Calculated properties

compound; system; functional; remark; result
amorphous SiO2 with 1.4 free OH groups per square nanometre; ligand transfer O* + Hhfac → O-H* + hfac*, which hands hfac to a top Si atom (originally bonded to 4 O), 1.45 nm² slab cell; HSE06-D3(BJ)//r2SCAN+rVV10; "not checked against measurements; one patch of a glass that a learned potential made; the site is in a strained three-membered ring; the surface is metastable, as it has a lower form"; adsorption energy E_ads prior to reaction, with negative values for exothermic adsorption -0.91 eV
Si(100)-(2×1) with one Si–OH and one Si–H on every dimer (same-side OH ordering along the row); reaction O-H* + SiCl4 → O-SiCl3* + HCl (first ligand exchange), A_cell = 1.18 nm²; HSE06-D3(BJ)//r2SCAN+rVV10; not checked against measurements; "binding energy of the reactant to the surface (negative if bound) -0.42 eV; net energy change from isolated reactants to isolated products -0.64 eV; ΔE (separated reactants → adsorbed products, before desorption) -0.84 eV; desorption energy of the gas-phase product 0.20 eV"